TaRu deposited on 3C-SiC (001) by r2SCAN with HSE06 band edges (remark: this method failed its lab check) => n-type barrier height 0.74 eV, p-type barrier height 1.49 eV
Ge<sub>0.5</sub>Si<sub>0.5</sub>O<sub>1.22</sub>N<sub>0.52</sub>/4H-SiC by r2SCAN with hybrid band edges (remark: a learned potential made the glass; this method failed a lab check: barrier for electrons) => conduction band discontinuity (barrier for electrons) 0.963 eV
P-4m2 HgCdTe2(100) [zincblende (110)] on Pnma CaZrO3(001) by r2SCAN+rVV10 => work of separation 0.51 J/m2, shortest film–substrate distance 2.23 Å, interface dipole potential step ΔV 0.74 eV
P4/mmm NbIr(100) on I4/mmm Ba2SnO4(001) by r2SCAN+rVV10 with HSE06 band edges (remark: this method failed a lab check: a barrier's change between two metals on one substrate) => n-type barrier height 0.14 eV, p-type barrier height 4.28 eV